{"formula": "P-4m2 phase of Si₃Ge with thallium substituted for 6.25% of its germanium atoms (7.5×10²⁰ dopants per cm³)", "case": "long-range-ordered alloy, regularly spaced neutral dopants, constrained to the pristine r2SCAN cell, no SO coupling", "xc": "LAK on r²SCAN geometries", "remark": "not checked against measurements", "spectral weight of the unfolded band at the Fermi surface [%]": 67, "Tl-projected weight of the band at E_F [%]": 11, "Fermi-surface band character from the original atom on the dopant site, before substitution [%]": 2.1}